HSE06 + spin-orbit coupling run on GaAs/GaAs0.4375P0.5625 on GaAs(001) finished: ΔEc (second layer relative to the first layer) = 0.254 eV, ΔEv (first layer relative to the second layer) = 0.152 eV, computed bandgap of the first layer = 1.304 eV, computed bandgap of the second layer = 1.711 eV
HSE06 + spin-orbit coupling run on InAsP (P fraction 0.8125)/InAsP (P fraction 0.5625) heterojunction, coherently strained to (110)-oriented InP finished: ΔEc (second layer relative to the first layer) = -0.088 eV, ΔEv (first layer relative to the second layer) = -0.173 eV, computed bandgap of the first layer = 1.180 eV, computed bandgap of the second layer = 0.919 eV
HSE06 + spin-orbit coupling run on Si0.0625Ge0.9375/Si0.59375Ge0.40625 on Si0.125Ge0.875(001) finished: ΔEc (second layer relative to the first layer) = -0.419 eV, ΔEv (first layer relative to the second layer) = 0.332 eV, computed bandgap of the first layer = 0.783 eV, computed bandgap of the second layer = 0.695 eV
a dielectric-dependent hybrid + spin-orbit coupling run on β-Al0.5In0.5GaO3/β-(Al0.75In0.25)2O3 heterojunction, coherently strained to (001)-oriented β-Al1.25In0.5Ga0.25O3 finished: ΔEc (second layer relative to the first layer) = 0.803 eV, computed bandgap of the first layer = 4.789 eV, computed bandgap of the second layer = 6.082 eV